DFT results

Calculations on intermetallic PtGa (P6_3/mmc) with DFT-r2SCAN yield an intensity reflection coefficient at 450 nm of 51 %, an intensity reflection coefficient at 550 nm of 52 %, an intensity reflection coefficient at 633 nm of 56 % and an intensity reflection coefficient at 650 nm of 55 %. Calculations on intermetallic Hf3PtCu2Zn3 (P-62m) with DFT-r2SCAN yield an intensity reflection coefficient at 450 nm of 56 %, an intensity reflection coefficient at 550 nm of 63 %, an intensity reflection coefficient at 633 nm of 55 % and an intensity reflection coefficient at 650 nm of 53 %. With DFT-r2SCAN, we obtain for the hafnium silver silicide Hf4AgSi4 (C2/m) an intensity reflection coefficient at 450 nm of 46 %, an intensity reflection coefficient at 550 nm of 48 %, an intensity reflection coefficient at 633 nm of 50 % and an intensity reflection coefficient at 650 nm of 51 %. With DFT-r2SCAN, we obtain for the titanium molybdenum silicide Ti2MoSi6 (C222) an intensity reflection coefficient at 450 nm of 48 %, an intensity reflection coefficient at 550 nm of 49 %, an intensity reflection coefficient at 633 nm of 44 % and an intensity reflection coefficient at 650 nm of 44 %. With DFT-r2SCAN, we obtain for intermetallic La3CoIn (Pm-3m) an intensity reflection coefficient at 450 nm of 49 %, an intensity reflection coefficient at 550 nm of 51 %, an intensity reflection coefficient at 633 nm of 52 % and an intensity reflection coefficient at 650 nm of 52 %. With DFT-r2SCAN, we obtain for intermetallic Y3Pd3InAl2 (Amm2) an intensity reflection coefficient at 450 nm of 47 %, an intensity reflection coefficient at 550 nm of 48 %, an intensity reflection coefficient at 633 nm of 49 % and an intensity reflection coefficient at 650 nm of 50 %. With DFT-r2SCAN, we obtain for the vanadium iridium germanide V6IrGe (Pm-3) an intensity reflection coefficient at 450 nm of 63 %, an intensity reflection coefficient at 550 nm of 65 %, an intensity reflection coefficient at 633 nm of 65 % and an intensity reflection coefficient at 650 nm of 65 %. Calculations on Ba2InGe2 (C2/m) with DFT-r2SCAN yield an intensity reflection coefficient at 450 nm of 43 %, an intensity reflection coefficient at 550 nm of 44 %, an intensity reflection coefficient at 633 nm of 41 % and an intensity reflection coefficient at 650 nm of 41 %. Calculations on intermetallic LaRuAl5 (P4/mmm) with DFT-r2SCAN yield an intensity reflection coefficient at 450 nm of 50 %, an intensity reflection coefficient at 550 nm of 47 %, an intensity reflection coefficient at 633 nm of 48 % and an intensity reflection coefficient at 650 nm of 49 %. Calculations on Ba2Mg3AlGe4 (P-4m2) with DFT-r2SCAN yield an intensity reflection coefficient at 450 nm of 54 %, an intensity reflection coefficient at 550 nm of 44 %, an intensity reflection coefficient at 633 nm of 42 % and an intensity reflection coefficient at 650 nm of 42 %. Calculations on intermetallic YPd5Ga (P4/mmm) with DFT-r2SCAN yield an intensity reflection coefficient at 450 nm of 53 %, an intensity reflection coefficient at 550 nm of 53 %, an intensity reflection coefficient at 633 nm of 51 % and an intensity reflection coefficient at 650 nm of 51 %. With DFT-r2SCAN, we obtain for SrIrPdAl5 (Imm2) an intensity reflection coefficient at 450 nm of 49 %, an intensity reflection coefficient at 550 nm of 52 %, an intensity reflection coefficient at 633 nm of 63 % and an intensity reflection coefficient at 650 nm of 65 %. Calculations on intermetallic Ru2ZrGa (Fm-3m) with DFT-r2SCAN yield an intensity reflection coefficient at 450 nm of 39 %, an intensity reflection coefficient at 550 nm of 53 %, an intensity reflection coefficient at 633 nm of 49 % and an intensity reflection coefficient at 650 nm of 48 %. With DFT-r2SCAN, we obtain for YSc5Ga6 (Immm) an intensity reflection coefficient at 450 nm of 59 %, an intensity reflection coefficient at 550 nm of 58 %, an intensity reflection coefficient at 633 nm of 59 % and an intensity reflection coefficient at 650 nm of 59 %. Calculations on beta-calcium digermanide with DFT-r2SCAN yield an intensity reflection coefficient at 450 nm of 53 %, an intensity reflection coefficient at 550 nm of 48 %, an intensity reflection coefficient at 633 nm of 45 % and an intensity reflection coefficient at 650 nm of 45 %. Calculations on intermetallic Ti4Ru5Al (P4/mmm) with DFT-r2SCAN yield an intensity reflection coefficient at 450 nm of 61 %, an intensity reflection coefficient at 550 nm of 58 %, an intensity reflection coefficient at 633 nm of 56 % and an intensity reflection coefficient at 650 nm of 56 %. Calculations on the scandium sulfide Sc3S4 (I4/mmm) with DFT-r2SCAN yield an intensity reflection coefficient at 450 nm of 26 %, an intensity reflection coefficient at 550 nm of 24 %, an intensity reflection coefficient at 633 nm of 15 % and an intensity reflection coefficient at 650 nm of 14 %. With DFT-r2SCAN, we obtain for the lutetium scandium palladium silicide LuSc2Pd4Si4 (Immm) an intensity reflection coefficient at 450 nm of 45 %, an intensity reflection coefficient at 550 nm of 48 %, an intensity reflection coefficient at 633 nm of 50 % and an intensity reflection coefficient at 650 nm of 50 %. Calculations on intermetallic La2Pd2In (Cmmm) with DFT-r2SCAN yield an intensity reflection coefficient at 450 nm of 41 %, an intensity reflection coefficient at 550 nm of 48 %, an intensity reflection coefficient at 633 nm of 49 % and an intensity reflection coefficient at 650 nm of 51 %. Calculations on the cobalt manganese sulfide CoMn5S8 (F-43m) with DFT-r2SCAN yield an intensity reflection coefficient at 450 nm of 29 %, an intensity reflection coefficient at 550 nm of 33 %, an intensity reflection coefficient at 633 nm of 33 % and an intensity reflection coefficient at 650 nm of 32 %. Calculations on intermetallic Mg3NbRh4 (Pmmm) with DFT-r2SCAN yield an intensity reflection coefficient at 450 nm of 55 %, an intensity reflection coefficient at 550 nm of 56 %, an intensity reflection coefficient at 633 nm of 57 % and an intensity reflection coefficient at 650 nm of 57 %. Calculations on intermetallic Sc3NiIn5 (P-62m) with DFT-r2SCAN yield an intensity reflection coefficient at 450 nm of 49 %, an intensity reflection coefficient at 550 nm of 47 %, an intensity reflection coefficient at 633 nm of 51 % and an intensity reflection coefficient at 650 nm of 52 %. With DFT-r2SCAN, we obtain for Y4NiAg3 (P4/mmm) an intensity reflection coefficient at 450 nm of 37 %, an intensity reflection coefficient at 550 nm of 40 %, an intensity reflection coefficient at 633 nm of 49 % and an intensity reflection coefficient at 650 nm of 50 %. Calculations on NiRh2Zn4 (I4/mmm) with DFT-r2SCAN yield an intensity reflection coefficient at 450 nm of 54 %, an intensity reflection coefficient at 550 nm of 61 %, an intensity reflection coefficient at 633 nm of 62 % and an intensity reflection coefficient at 650 nm of 63 %. With DFT-r2SCAN, we obtain for PrCo2B2C (I4/mmm) an intensity reflection coefficient at 450 nm of 53 %, an intensity reflection coefficient at 550 nm of 56 %, an intensity reflection coefficient at 633 nm of 56 % and an intensity reflection coefficient at 650 nm of 57 %. With DFT-r2SCAN, we obtain for Pa7Tl (Fm-3m) an intensity reflection coefficient at 450 nm of 67 %, an intensity reflection coefficient at 550 nm of 71 %, an intensity reflection coefficient at 633 nm of 71 % and an intensity reflection coefficient at 650 nm of 71 %. Calculations on Rb3Sr(BO3)2 (P-3m1) with DFT-r2SCAN yield an intensity reflection coefficient at 450 nm of 5 %, an intensity reflection coefficient at 550 nm of 4 %, an intensity reflection coefficient at 633 nm of 3 % and an intensity reflection coefficient at 650 nm of 2 %. Calculations on the yttrium zinc selenide Y4ZnSe3 (Pm-3m) with DFT-r2SCAN yield an intensity reflection coefficient at 450 nm of 31 %, an intensity reflection coefficient at 550 nm of 26 %, an intensity reflection coefficient at 633 nm of 38 % and an intensity reflection coefficient at 650 nm of 40 %. Calculations on Mg2HfRh4Ga (P4/mmm) with DFT-r2SCAN yield an intensity reflection coefficient at 450 nm of 50 %, an intensity reflection coefficient at 550 nm of 51 %, an intensity reflection coefficient at 633 nm of 53 % and an intensity reflection coefficient at 650 nm of 53 %. With DFT-r2SCAN, we obtain for Mg2ZnAl3 (R-3m) an intensity reflection coefficient at 450 nm of 84 %, an intensity reflection coefficient at 550 nm of 82 %, an intensity reflection coefficient at 633 nm of 80 % and an intensity reflection coefficient at 650 nm of 80 %. Calculations on intermetallic ZrTi2Zn (P4/mmm) with DFT-r2SCAN yield an intensity reflection coefficient at 450 nm of 54 %, an intensity reflection coefficient at 550 nm of 56 %, an intensity reflection coefficient at 633 nm of 58 % and an intensity reflection coefficient at 650 nm of 58 %. Calculations on YFeBC (P4/nmm) with DFT-r2SCAN yield an intensity reflection coefficient at 450 nm of 43 %, an intensity reflection coefficient at 550 nm of 45 %, an intensity reflection coefficient at 633 nm of 44 % and an intensity reflection coefficient at 650 nm of 43 %.